Simulation summary

A neutral nitrogen-site vacancy (V_N) (next to 6 Y) in ordered YSc0.5Al0.5N2 [R3m] (relative to the pure elements, supercell of 32 atoms) was studied in PBEsol, where its formation energy equals 3.85 eV.
Within PET-OMAD-S (machine-learned potential), a neutral B interstitial in LaHg2 [P6/mmm] (36-atom cell, Hg-rich) is found to have a formation energy of 1.99 eV.
Within LDA, a neutral hafnium-site vacancy (V_Hf) in ordered Hf0.5Zr0.5S0.5Se1.5 [P3m1] (relative to the pure elements, supercell of 24 atoms) (remark: doubtful: it includes the strain energy of another functional's geometry) is found to have a formation energy of 7.24 eV.
Within SevenNet-l3i5 (machine-learned potential), a neutral Ga-on-As antisite (site 6 of 7) in Ga4Al3As7 [R3m] (56-atom cell, from the pure elements) is found to have a formation energy of 2.27 eV.
A neutral arsenic-site vacancy (V_As) in Sr2AsF [P4/mmm] (32-atom supercell, -3% in-plane biaxial strain, (001)-oriented in the ordered crystal's frame, pure-element reservoirs) was studied in PBE (remark: doubtful: it includes the strain energy of another functional's geometry), where its formation energy equals 3.79 eV.
Within revTPSS, a neutral Te-on-S antisite (site 3 of 3) in MoVS3Te [P3m1] (24-atom cell, from the pure elements) (remark: doubtful: it includes the strain energy of another functional's geometry) is found to have a formation energy of 0.92 eV.
Within PET-OMat-S (machine-learned potential), a neutral Cu interstitial in Zr3N4 [I41/amd] (28-atom cell, N-rich) is found to have a formation energy of 2.29 eV.
A neutral interstitial lithium atom (Li_i) in NbP [I41md] (supercell size: 36 atoms, chemical potential limit: P-rich) was studied in PET-OMat-S (machine-learned potential), where its formation energy equals 1.01 eV.